| Crystal | Symmetry | Case | Theory | Remark | Surface energy [J/m2] |
|---|---|---|---|---|---|
| baddeleyite-type NbON | P21/c | (111) surface | DFT (r2SCAN) | - | 1.40 |
| LuPtSi(210) slab | Pnma | - | DFT (r2SCAN) | - | 1.61 |
| Fe8Al3(10-11) slab | R-3m | - | DFT (r2SCAN) | - | 2.32 |
| Na2Sr2Ag15 | R-3m | (21-31) surface | DFT (PBEsol) | - | 0.87 |
| cadmium diphosphide(011) slab | Pna21 | - | r²SCAN+rVV10 | may be polar | 0.80 |
| Na5Pd2Tl5(11-1) slab | C2/m | - | DFT (r2SCAN) | - | 0.19 |
| Cu2In2TeS3(110) slab | C2 | - | DFT (r2SCAN) | - | 0.42 |
| CoGa4Al(110) slab | I4/mcm | treated as non-magnetic | DFT (r2SCAN) | - | 0.96 |
| Sc6TcBi2(11-20) slab | P-62m | - | DFT (r2SCAN) | - | 1.03 |
| Mg2CdTe3(010) slab | Cc | - | r²SCAN+rVV10 | - | 0.42 |
| Y4Pd2InGe4 | C2/m | (40-1) surface | DFT (r2SCAN) | - | 1.26 |
| Ag4Zn3Al2 | P-1 | (212) surface | DFT (r2SCAN) | - | 0.95 |